{"compound": "ZnCuY3", "space_group": "#63", "method": "r²SCAN", "computed Eg [eV]": 0.00}
{"compound": "PuLa2O6", "space_group": "#71", "method": "HSE06", "computed Eg [eV]": 1.79}